r2SCAN run on Ba3Sr9Al4O16F4 [P422, No. 89] (remark: signs depend on the cell's orientation) finished: piezoelectric stress constant (e14) = -0.06 C m⁻²
r2SCAN run on CdZnO2 [Cmc21, No. 36] (remark: signs depend on the cell's orientation) finished: piezoelectric stress constant (e15) = 0.77 C m⁻², piezoelectric stress constant (e24) = -1.00 C m⁻², piezoelectric stress constant (e31) = 0.68 C m⁻², piezoelectric stress constant (e32) = -0.75 C m⁻², piezoelectric stress constant (e33) = 0.14 C m⁻²
r2SCAN+rVV10 and r2SCAN run on Mg2ZnTe3 [Cc] (remark: signs depend on the cell's orientation) finished: piezoelectric stress constant (e31) = 0.05 C m⁻², piezoelectric stress constant (e32) = 0.05 C m⁻², piezoelectric stress constant (e33) = -0.11 C m⁻², piezoelectric stress constant (e35) = 0.00 C m⁻²
r2SCAN run on Cd4ZnS5 [R3m, No. 160] (remark: signs depend on the cell's orientation) finished: piezoelectric stress constant (e15) = -0.17 C m⁻², piezoelectric stress constant (e22) = -0.18 C m⁻², piezoelectric stress constant (e31) = -0.16 C m⁻², piezoelectric stress constant (e33) = 0.29 C m⁻²